PH3/GaN(10-10), clean surface, molecularly adsorbed at 1.01 per nm² by ωB97M-V//r2SCAN+rVV10 (remark: not checked against measurements) => energy of adsorption, negative when adsorption is favorable -0.98 eV
single Rh atom on unsupported 1H-phase MoS2 monolayer with a Mo vacancy and three of the S atoms bonded to it also missing, cut from the upper face, where the adatom comes to rest from above, 2D periodic sheet model with 77 atoms by HSE06+rVV10 on r2SCAN+rVV10 geometries => HOMO energy relative to the vacuum level on the atom's side -6.05 eV, absolute LUMO level on the vacuum scale, atom side -5.12 eV
a-In2O3, O atom (bonded to 4 In; 3.90 Å from the defect) at an O vacancy holding two H (charge +2; as one H on metal and a hydroxyl; the missing O was bonded to 4 In; nearest metals In at 2.0 Å, In at 2.3 Å, In at 2.4 Å, In at 3.0 Å and In at 3.7 Å) by DFT (r2SCAN) (remark: such values missed their lab check; a learned potential made the glass) => C_Q (e²qQ/h) of ¹⁷O 1.61 MHz, η_Q 0.76
Ir (Fm-3m), randomly placed interstitial B atoms, 12.0 per 100 lattice sites, atoms at rest, averaged over directions by LDA + Kubo-Greenwood on PBEsol geometries (remark: not checked against measurements; spin-orbit coupling, which is left out, would probably raise it) => residual resistivity ρ_0 21.7 μΩ-cm, specific residual resistivity of the defects ρ_0/c 1.8 μΩ cm per % of sites
diamond cubic silicon, defect pair of nitrogen on a lattice site and carbon on a lattice site, charge 0, spin 1/2, about C3v symmetry, nucleus: Si with 4 Si at 2.35 to 2.36 Å, 5.54 Å from the atom with the most spin, mean of 3 alike by DD-PBE0 on HSE06 geometries (remark: sensitive to the k-mesh; rough, as it's sensitive to the k-mesh; the isotropic part lacks core polarization) => isotropic part of the ²⁹Si hyperfine tensor -5.22 MHz, A_dip(²⁹Si) (A∥ = A_iso + 2A_dip) -1.73 MHz
polar orthorhombic (Pca21) Hf0.5Zr0.5O2 with Ce on 6.25% of the cation sites, (001) layer under equibiaxial strain of 0%, one Hf15Zr15Ce2O64 special quasi-random cell, domain-wall-free polarization reversal through the tetragonal phase by DFT-PBEsol (remark: the same calculation in r2SCAN+rVV10 missed its lab check; real films switch at far lower fields) => intrinsic coercive field for forward switching, from the steepest slope of the energy path 11.5 MV/cm, intrinsic coercive field from the maximum slope of the switching path, backward 10.9 MV/cm
rutile TiO2 with 1 Nd for Ti and 1 Ta for Ti in 8 formula units, lowest arrangement found, stress-free, space group P1 by DFT (LDA) (remark: not checked against measurements; functionals give different forms of the rutile cell; 4f levels left out) => calculated E_gap 2.04 eV
IrCp(CO)2 adsorbed on Si-terminated IrSi(011) (axes b < a < c) by optB88-vdW//rev-vdW-DF2 (remark: the same calculation in rev-vdW-DF2 missed its lab check on binding energies) => G_ads (harmonic), 10 Pa, 200 °C -0.56 eV, G_ads (harmonic), 10 Pa, 300 °C -0.25 eV, G_ads (harmonic), 10 Pa, 400 °C 0.05 eV
amorphous HfO2 with 6.7 OH/nm², reaction O-H* + Ru(EtCp)(dmpd) → O-Ru(EtCp)* + Hdmpd (Ru(EtCp)(dmpd) = (2,4-dimethylpentadienyl)(ethylcyclopentadienyl)ruthenium), in-plane cell area 1.19 nm² by optB88-vdW//r2SCAN+rVV10 (remark: r2SCAN+rVV10 missed its lab check on barriers; one patch of a glass that a learned potential made) => transition-state energy relative to the adsorbed state 1.20 eV, transition-state energy referenced to the reactants at infinite separation -0.30 eV
MgO (magnesia) (Fm-3m, #225), gallium incorporated on the magnesium sublattice, defects of charge +1 at 1 × 10²⁰ cm⁻³, no scattering by free electrons or holes by HSE06 (partly with r2SCAN force constants) + T-matrix and Boltzmann transport (remark: the same calculation in r2SCAN missed its lab check on dopants that give free carriers; the defect's scattering is probably a little low) => lattice thermal conductivity suppression (1 − κ_L/κ_L,0) at 300 K 18 %, thermal resistivity increment ΔW (300 K) 4.0 m K/kW
pristine C54 TiSi2(001), F atom (bonded to Mo) of intact adsorbed MoF6, surface coverage 0.64 nm⁻² by RPBE ΔSCF on r2SCAN+rVV10 geometries (remark: not checked against measurements; the thin slab distorts; the surface is metastable, as it has a lower form; partly dissociated, with a bond stretched by over 18%; at best metastable, as a reacted form is lower; a bond of the surface opens) => F 1s core-electron binding energy shift (ΔCEBE) relative to F bound to Mo in an isolated MoF6 molecule once the adsorbate-free substrate's work function is added -5.65 eV
gas-phase reaction Nb(CH3)3Cl2 → Nb(CH2)(CH3)Cl2 + CH4 by transition-state theory on PBE0-D3(BJ) with Lindemann falloff (remark: the same calculation in ωB97M-V missed its lab check on main-group rates) => log10 k(T, p) in s⁻¹ for T = 300 °C, p = 100 Pa, bath gas N2 0.4
gas-phase reaction SiF2(CH3)2 → SiF(CH2)(CH3) + HF by PBE0-D3(BJ) (remark: not checked against measurements) => reaction enthalpy Δ_rH at T = 298 K 389.0 kJ/mol, ΔrS at 298 K, 1 bar 149 J/(mol K)
isolated neutral Al–Ba diatomic system, lowest-energy electronic solution found, head-on encounter, energy as E_CM by scalar-relativistic LDA (remark: not checked against measurements) => classical turning point at 1000 eV 0.552 angstrom, classical turning point at 3000 eV 0.3707 angstrom
[Pd(NH3)(H2O)3]2+ = [Pd(NH3)(OH)(H2O)2]+ + H+ (aqueous) by PBE0-D3(BJ)/SMD//B3LYP-D4 with 12 explicit outer waters (remark: the same calculation in ωB97M-V/SMD missed its lab check; the method's mean absolute error on like measurements is 2.2 log units) => pK_a at 25 °C 1.7
S substituting for Co at the coincidence interface of Si-terminated CoSi2(111) with Si-terminated 3C-SiC(111), 1.10 nm² of interface per solute atom, surface cell ratio 9:13, relative rotation 13.9°, residual SiC strain 1.5% / 1.5% by DFT-PBEsol (remark: not checked against measurements; an idealized interface, with no sites tried inside the SiC) => E_seg at the most stable segregation site, relative to a substitutional site in bulk CoSi2 (negative if bound) -0.53 eV